formula	symmetry	case	functional	remark	result
MgZn2P2	P-3m1	(11-20) surface, 9.8 Å film	DFT (r2SCAN)	-	CBM depth below vacuum 3.8 eV
TiTaRuAl5	P4/mmm	neutral Ru monovacancy (VRu), 32-site supercell	DFT-PBEsol	-	density of states within about 0.4 eV of the Fermi energy 0.605 states/eV per atom
Hg3STe2	Cmc2_1	-	SG4	-	calculated band-gap energy 0.0 eV
InGa4P3NSb	Cm	-	DFT-PBEsol	-	average volume per atom 20 A^3/atom
NbMoN	P4/nmm	-	HISS	-	calculated band-gap energy 0.0 eV
Nb8Ni	I4/mmm	(100) face, thickness t = 9.6 Å	DFT-PBEsol	-	electron work function 3.8 eV
Cu4ZnCoPb2Se8	Amm2	-	hybrid DFT (HSE06)	-	maximum local spin moment 2.277 μ_B
EuHfS3	Pnma	(100) face, thickness t = 14.1 Å	DFT (r2SCAN)	doubtful: the gap is so narrow that the bands may be crossed or inverted	calculated band-gap energy 0.1 eV
Sr2CaI6	-	neutral I monovacancy (VI) (next to 3 Sr) in a sheet, 45-site supercell	DFT (LDA)	doubtful	M_tot per cell 0.000 μ_B; maximum local spin moment 0.000 μ_B
Mg4RhNi	P4/mmm	neutral Rh monovacancy (VRh), 24-site supercell	DFT (r2SCAN)	-	density of states within about 0.4 eV of the Fermi energy 0.432 states/eV per atom
ScHf3Ir12	P4/mmm	neutral He interstitial (He_i), 32-atom cell, chemical potentials of the pure elements	vdW-DF2	doubtful: it includes the strain energy of another functional's geometry	energy of formation 4.9 eV
Y2Al3Si2	C2/m	(001) face, thickness t = 6.4 Å	DFT (r2SCAN)	-	mean nearest-neighbour distance 2.698 angstrom; slab thickness between the outermost nuclei 4.714 angstrom; shortest interatomic distance 2.603 angstrom
ScPtZn	P-62m	-	WC	-	calculated band-gap energy 0.0 eV
MgCdZnSe3	P3m1	-	DFT (LDA)	-	calculated largest energy gap near the Fermi level 0.823 eV; calculated HOMO-LUMO energy gap ΔEHL 0.823 eV
MgPd2Ga	P4/mmm	neutral Ga-on-Mg antisite, 32-atom cell, from the pure elements	DFT (r2SCAN)	-	energy of formation 0.4 eV
SnSSe	C2/c	2D sheet, 1-layer-thick film	mBEEF	-	CBM depth below vacuum 5.2 eV